DFT results

formula & functional & remark & segregation energy, E_seg, with respect to the most stable bulk site in Ru (negative for attraction) [eV] \\
\hline
N diffusion along the (21-31) twin boundary in hcp Ru & RPBE & the same calculation in r2SCAN missed its lab check & -1.58 \\